Calculated properties

## orthorhombic SrCu4Ag (space group #65)
r2SCAN, with independent particles results
imaginary refractive index k of the film at 248 nm: 1.59
Re(ñ) of the film at 248 nm: 1.18